DFT results

The reaction [C4H7O2]* + Ru(EtCp)2 → EtCp* + [C4H7O2]Ru(EtCp) (Ru(EtCp)2 = bis(ethylcyclopentadienyl)ruthenium) at a full inhibitor layer of butanoic acid (bound by nPrCOOH + NH2* → C4H7O2* + NH3; 4.3 per nm²) on amorphous Si3N4 with 4.3×10¹⁴ cm⁻² NH2 and 4.3×10¹⁴ cm⁻² NH (lateral cell area 1.16 nm², under 10 Pa of gas) was studied in transition-state theory on optB88-vdW//r²SCAN+rVV10 (remark: not checked against measurements; from a constrained structure, not a true saddle; its edge-sharing tetrahedra may be unusually reactive; one patch of a glass that a learned potential made; the final products' energy is unknown; the slab has a lower form; with estimated vibrations), where its log10 of the net rate per site in s⁻¹, ignoring competing reactions (150 °C) equals -88.0, its log10 of the net rate per site in s⁻¹, ignoring competing reactions (250 °C) equals -71.5 and its log10 of the net rate per site in s⁻¹, ignoring competing reactions (350 °C) equals -60.2.
The reaction O-H* + Ru(tmm)(CO)3 → O-Ru(CO)3(tmm·H)* (Ru(tmm)(CO)3 = tricarbonyl(trimethylenemethane)ruthenium) at a full inhibitor layer of butyltrihydroxysilane (bound by Si(nBu)(OH)3 + H* → SiC4H11O2* + H2O; 2.8 per nm²), less one molecule per cell, on amorphous SiO2 surface with an OH density of 4.1 nm⁻² (lateral cell area 1.45 nm², under 10 Pa of gas) was studied in transition-state theory on r²SCAN+rVV10 (remark: not checked against measurements; one patch of a glass that a learned potential made; the product can fall back, so it assumes a further step that takes 1 s; the slab has a lower form; with estimated vibrations), where its log10 of the net rate per site in s⁻¹, ignoring competing reactions (150 °C) equals -7.4, its log10 of the net rate per site in s⁻¹, ignoring competing reactions (250 °C) equals -8.7 and its log10 of the net rate per site in s⁻¹, ignoring competing reactions (350 °C) equals -9.6.
The reaction Ru(tmm)(CO)3 → Ru(tmm)(CO)2* + CO (Ru(tmm)(CO)3 = tricarbonyl(trimethylenemethane)ruthenium) at a full inhibitor layer of ethanol (bound by EtOH + OH* → C2H5O* + H2O; 5.9 per nm²), less one molecule per cell, on amorphous HfO2 with 6.7 OH per nm² (1.19 nm² cell, gas at 10 Pa) was studied in transition-state theory on r²SCAN+rVV10 (remark: not checked against measurements; one patch of a glass that a learned potential made; with estimated vibrations), where its log10 of the net rate per site in s⁻¹, ignoring competing reactions (150 °C) equals -22.7, its log10 of the net rate per site in s⁻¹, ignoring competing reactions (250 °C) equals -18.3 and its log10 of the net rate per site in s⁻¹, ignoring competing reactions (350 °C) equals -15.3.
The reaction [C4H7O]* + HfI4 → I* + [C4H7O]HfI3* at a full inhibitor layer of butanal (bound by butanal → C4H7O* + ½ H2; 3.8 per nm²) on bare ruthenium(0001) (lateral cell area 1.57 nm², under 10 Pa of gas) was studied in transition-state theory on r²SCAN+rVV10 (remark: not checked against measurements; from a constrained structure, not a true saddle; the product can fall back, so it assumes a further step that takes 1 s; the top may be a constrained point on the way into the layer; with estimated vibrations), where its log10 of the net rate per site in s⁻¹, ignoring competing reactions (150 °C) equals 1.5, its log10 of the net rate per site in s⁻¹, ignoring competing reactions (250 °C) equals 0.9 and its log10 of the net rate per site in s⁻¹, ignoring competing reactions (350 °C) equals -0.9.